Compound, Symmetry, Theory, Result
C5H18CeClO10, P-1, r2SCAN+rVV10, average atomic basin volume of cerium from Bader analysis 16.8 Å³; average atomic basin volume of hydrogen from Bader analysis 3.2 Å³; average atomic basin volume of carbon from Bader analysis 6.9 Å³; average atomic basin volume of oxygen from Bader analysis 17.0 Å³; average atomic basin volume of chlorine from Bader analysis 30.9 Å³
Pt3SrBa3, R-3, r2SCAN, distance between nearest platinum atoms 3.04 Å; nearest-neighbour bond length d(Sr–Pt) 3.06 Å; nearest-neighbour bond length d(Ba–Pt) 3.14 Å
antimony sesquioxide, C2/m, r2SCAN+rVV10, energy spacing of the two uppermost valence bands 0.35 eV
CaAg10In2, Fmmm, r2SCAN, ε2^inter(0.5 eV) 135; ε2^inter(0.75 eV) 78; ε2^inter(1 eV) 46; ε2^inter(1.25 eV) 25; ε2^inter(1.5 eV) 18; ε2^inter(2 eV) 8.8
ULa2Ba3N6, C2/m, r2SCAN, principal component of the electric field gradient at the lanthanum site 17.5 ×10²¹ V/m²; asymmetry parameter η of the La EFG tensor 0.10; La quadrupolar coupling magnitude 87.1 MHz; highest La NQR frequency 18.7 MHz
Ga2Zn2AgCu2, C2/m, r2SCAN, volume-normalized absorption cross section of a small nanosphere in water (400–700 nm) 10 μm²/μm³; volume-normalized absorption cross section of a small nanosphere in water (700–1350 nm) 2.2 μm²/μm³
MgRh3Ge7, R-3c, r2SCAN, principal component of the electric field gradient at the magnesium site 0.47 ×10²¹ V/m²; asymmetry parameter η of the Mg EFG tensor 0.00; Mg quadrupolar coupling magnitude 2.24 MHz; highest Mg NQR frequency 0.672 MHz; principal component of the electric field gradient at the rhodium site -1.31 ×10²¹ V/m²; asymmetry parameter η of the Rh EFG tensor 0.88
Ce2BaK3O6, C2/m, r2SCAN+U, net magnetic moment μ 0.08 μB/atom
MoBr3, P63/mcm, r2SCAN+U+rVV10, T_MFA 602 K; Weiss temperature -640 K; magnon bandwidth W 101 meV; maximum magnon velocity v_max 49 km/s; slowest spin-wave velocity vsw 6.0 km/s
Sr2SbO2Te2, C2/m, r2SCAN+rVV10, calculated band-gap energy 0.00 eV
Ru3CeSi2, P6/mmm, r2SCAN, "optical dielectric constant (real part, 633 nm) 1.7; imaginary dielectric function ε2(633 nm) 18"
PdSrLiF6, C2, r2SCAN, nearest-neighbour bond length d(Pd–F) 1.93 Å; nearest-neighbour bond length d(Li–F) 1.97 Å; nearest-neighbour bond length d(Sr–F) 2.40 Å
Sc3AsTe3, P21/m, r2SCAN+rVV10, shear modulus μ 32.5 GPa; E-modulus 80.5 GPa; transverse contraction ratio 0.24; density 5.28 g/cm3; bulk modulus of elasticity 51.5 GPa; universal elastic anisotropy index 0.31
RaAu2O4, I41/a, r2SCAN, electron density-of-states effective mass 9.7 m₀; effective density of states in the conduction band at 300 K 7.6e+20 cm^-3; ΔE to next CB 0.12 eV; hole effective mass 4.3 m₀; hole DOS effective mass 8.9 m₀; 300 K effective density of valence-band states NV 6.7e+20 cm^-3
Cs2CuF5, P4/mmm, r2SCAN, net magnetic moment μ 0.00 μB/atom
Al16Ir7Nb6, Fm-3m, r2SCAN, ħω_p 2.97 eV; root-mean-square Fermi velocity 3.50 ×10⁵ m/s; product of electrical resistivity ρ and carrier mean free path λ 21.3 ×10⁻¹⁶ Ω m²